{"formula": "aqueous-phase [TiCl₄(H₂O)₂]−", "case": "spin-1/2 octahedral complex", "xc": "B3LYP-D4/C-PCM with no outer waters", "O–H bond length for the most positively charged H [Å]": 0.972, "zero-point vibrational energy (ZPVE) [kJ mol⁻¹]": 139.8, "titanium coordination number (CN)": 6}
{"formula": "Ti(C₃H₅O₃)(OH)(H₂O)₃²⁺ (aq)", "case": "distorted octahedral, singlet, ligand bound by 1 alcohol O and 1 carboxyl O, protonated at carboxyl O; ligand, in any protonation state: L-lactate", "xc": "B3LYP-D4/C-PCM with no outer waters", "O–H bond length for the most positively charged H [Å]": 0.973, "zero-point vibrational energy (ZPVE) [kJ mol⁻¹]": 452.6, "titanium coordination number (CN)": 6}